Calculated properties

Compound  Symmetry  Functional  ⟨ε_static⟩  Mean polar phonon frequency [meV]  Average phonon energy [meV]
BaGe7P12  R-3  r2SCAN  16.2  15  30